formula; space group; theory; mean radius of the first coordination shell around the cesium site [angstrom]
Cs4Sb3Br3; Cm; PBEsol; 3.909